Within optB88-vdW, Ga2Al [I4/mmm] (remark: doubtful) is found to have a mean magnitude of the group velocity on the Fermi surface of 12.45 10⁵ m/s.